Calculated properties

| formula | case | method | angle of the motion from the c axis (for the defect's B) [degrees] |
|---|---|---|---|
| wurtzite gallium mononitride | Mn on the Ga site complexed with B on the Ga site (Mn_{Ga}–B_{Ga}), charge -1, C1 symmetry, local vibrational mode: the 7th highest of 7, in a phonon gap | r2SCAN meta-GGA | 62 |